Computed values

| Formula | System | Functional | Remark | Result |
|---|---|---|---|---|
| zinc-blende Si0.5Ge0.5 | point defect S_Si, chemically ordered alloy, total spin moment of 0 μ_B in the +2 charge state and 1 μ_B in the +1 charge state | HISS | such values missed their lab check | full width at half maximum of the emission band at 0 K for electron capture at charge +2 0.07 eV; free-to-bound emission linewidth at 0 K (hole capture in charge state +1) 0.07 eV |
| CH3CHCH2 on Al-terminated gamma-TiAl(110) | - | detailed balance with unit sticking on optB88-vdW//rev-vdW-DF2 | the same calculation in rev-vdW-DF2 missed its lab check on binding energies | log10 k_des (s⁻¹) at 200 °C 11.6; log10 k_des (s⁻¹) at 300 °C 12.2; log10 k_des (s⁻¹) at 400 °C 12.6 |
| methylated amorphous SiO2 as a model for SiOCH, with 2.8 Si–CH3 nm⁻² and 1.4 OH nm⁻² | reaction Ru(dmbd)(CO)3 → Ru(dmbd)(CO)2* + CO (Ru(dmbd)(CO)3 = tricarbonyl(2,3-dimethylbutadiene)ruthenium) at a full inhibitor layer of bis(dimethylamino)dimethylsilane (bound by SiMe2(NMe2)2 + H* → SiC4H12N* + C2H7N; 0.7 per nm²), 1.45 nm² periodic slab model | HSE06-D3(BJ)//r2SCAN+rVV10 | not checked against measurements; from a constrained structure, not a true saddle; one patch of a glass that a learned potential made; the constraint may raise the top; the slab may have a lower form; the true top may be higher | ETS relative to the separated reactants 2.28 eV; reaction barrier from the adsorbed state 2.94 eV; shift of the transition-state energy by the inhibitor, inhibited less uninhibited surface, each at its best site 1.32 eV |
| Si | point defect Ta_Si, charge 0, spin 1/2, about D2d symmetry, nucleus: Si with 4 Si at 2.36 Å, 8.04 Å from the atom with the most spin, mean of 8 alike | HSE06 hybrid DFT | the isotropic part lacks core polarization | weakest principal silicon-29 hyperfine coupling -1.19 MHz; middle principal silicon-29 HFC value by magnitude -1.23 MHz; ²⁹Si principal hyperfine coupling constant of largest magnitude -1.37 MHz |
| planar-constrained hexagonal h-AlN with 33.3% of the cations replaced by Sc | pinned to the wurtzite polymorph's (0001) surface mesh, biaxial in-plane strain of -2%, cation disorder from a single Al32Sc16N48 SQS | r2SCAN+rVV10 | not checked against measurements | a-axis lattice constant 3.196 Å; c-axis lattice constant 4.584 Å |
| MgCl2(10-14) | top Mg atom (originally bonded to 5 Cl) carrying 1 OCH3 (the surface has 1 Cl fewer), 1.56 nm² cell | r2SCAN+rVV10 | - | atoms-in-molecules (AIM) Bader charge of Mg 1.74 e; summed ligand Bader charge -0.90 e; distance the Mg atom is displaced outwards -0.09 Å; shortest bond length between the Mg atom and the surface 2.38 Å; number of bonds anchoring the magnesium atom to the surface that remain 4 |
| aqueous conversion of [Mn(C6H4O2)(H2O)4] (octahedral, sextet, ligand bound by 2 phenolic O) to [Mn(C6H5O2)(OH)(H2O)2] (trigonal bipyramidal, sextet, ligand bound by 1 phenolic O and 1 phenolic OH, protonated at coordinated phenolic O) | balanced by liquid water; ligand, in any protonation state: catecholate | LC-ωPBE-D3(BJ)/SMD//B3LYP-D4 with no outer waters | not checked against measurements | standard Gibbs energy change (ΔG°, 25 °C) 12.3 kJ/mol |
| clean (110) surface of tungsten | reaction HfCl4 → HfCl3* + Cl* at a full inhibitor layer of trimethoxy(phenyl)silane (bound by SiPh(OMe)3 → SiC9H13O3* + ½ H2; 1.3 per nm²), less one molecule per cell,, 1.48 nm² periodic slab model | r2SCAN+rVV10 | - | reacting Hf-Cl distance at the transition state 3.03 Å; reacting Cl-W distance at the transition state 2.78 Å |